Simulation summary

Ir (Fm-3m), free-standing 1.09 nm thick (110) film, 8 atomic layers
functional: RPBE on rescaled r²SCAN geometries
remark: this method missed its lab check on elements' work functions
Φ: 4.68 eV